MgC2S2O6F6 (R-3), electrons in the conduction band
functional: HSE06 with spin–orbit coupling
highest power factor over relaxation time (300 K): 4.6 ×10¹⁰ W/(m K² s)
highest power factor over relaxation time (600 K): 11 ×10¹⁰ W/(m K² s)
highest power factor over relaxation time (900 K): 17 ×10¹⁰ W/(m K² s)

α-GeSe (Pnma), electrons
functional: r2SCAN with spin–orbit coupling
remark: The undoped crystal's own electrons and holes change the coefficient by 10 μV/K or more up to 10¹⁸ per cm³ at 900 K, and the second set's often at heavier doping and lower temperature too. Those values hang on the gap, and on giving electrons and holes the same relaxation time. r2SCAN usually makes a gap too narrow. HSE06 gives these bands a gap of 1.34 eV
highest power factor over relaxation time (300 K): 25 ×10¹⁰ W/(m K² s)
highest power factor over relaxation time (600 K): 63 ×10¹⁰ W/(m K² s)
highest power factor over relaxation time (900 K): 100 ×10¹⁰ W/(m K² s)

Zn3Al2SeS5 (R3), electrons
functional: r2SCAN with spin–orbit coupling
highest power factor over relaxation time (300 K): 12 ×10¹⁰ W/(m K² s)
highest power factor over relaxation time (600 K): 32 ×10¹⁰ W/(m K² s)
highest power factor over relaxation time (900 K): 48 ×10¹⁰ W/(m K² s)

LiAl(PO4)(OH) (P-1), electrons
functional: HSE06 with spin–orbit coupling
highest power factor over relaxation time (300 K): 3.0 ×10¹⁰ W/(m K² s)
highest power factor over relaxation time (600 K): 8.2 ×10¹⁰ W/(m K² s)
highest power factor over relaxation time (900 K): 15 ×10¹⁰ W/(m K² s)